Calculated properties

Compound & Space group & System & Theory & Magnetization M [μB/atom] \\
\hline
BaCoCO$_{2}$ & P4/mmm & on the lattice of SrCoCO2 & GGA-PBE & 0.14 \\
NiPS$_{3}$ & C2/m & -1% biaxial strain in the (001) plane & r²SCAN+rVV10 & 0.00 \\